Simulation summary

formula, case, method, remark, result
a-Si3N4 terminated by F (4.3 nm⁻²) and NH (4.3 nm⁻²), "surface Si atom (bonded to 3 N, and to C of the adsorbate; 2.2 Å below the adsorbate-free surface's top heavy atom) beside reacted CO (inserted into a surface Si-N bond), surface coverage 0.86 nm⁻²", r²SCAN ΔSCF on r²SCAN+rVV10 geometries, "its lab check passed, but had no case like this; one small patch, and a learned potential made the glass; the surface is metastable, as it has a lower form; other products may be lower", "E_B(Si 2p3/2) (adsorbate-free surface E_vac = 0, calibrated to one experimental line) 106.35 eV; binding energy offset of the silicon 2p3/2 photoemission peak from the substrate's own peak -0.66 eV; initial-state component of the Si 2p3/2 binding energy shift with respect to the substrate line -0.71 eV; core-hole screening contribution to the Si 2p3/2 BE shift relative to the substrate signal 0.05 eV"
Si(100)-(2×1):H with H–Si–Si–H dimers, "surface Si atom (bonded to H and 3 Si, and to Co of the adsorbate; 0.1 Å below the adsorbate-free surface's top heavy atom) beside the adsorbed product of the step Si-H* + CoCp(CO)2 → Si-Co(CO)2* + CpH, surface coverage 0.85 nm⁻²", PBEsol ΔSCF on r²SCAN+rVV10 geometries, "its lab check passed, but had no case like this; the product may have lower forms", "E_B(Si 2p3/2) (adsorbate-free surface E_vac = 0, calibrated to one experimental line) 104.43 eV; binding energy offset of the silicon 2p3/2 photoemission peak from the substrate's own peak 0.44 eV"